We ran DFT (r2SCAN) on SrPtAl$_2$ in P2$_1$/m, #11 and found that its average nearest-neighbor distance at the 6-coordinate Pt site is 2.562 Å. We ran DFT (r2SCAN) on Pt$_3$Pb$_3$STe$_5$ in Cm, #8 and found that its average nearest-neighbor distance at the 6-coordinate Pt site is 2.804 Å.